crystal  system  method  remark  atomic binding energy to the surface, referenced to the atom in vacuum (positive if bound) [eV]
single adsorbed Fe atom on α-cristobalite SiO2(101) with 4.9 F per nm² of surface  adsorbed without reacting with the surface  rev-vdW-DF2  the same calculation in r2SCAN+rVV10 missed its lab check  0.16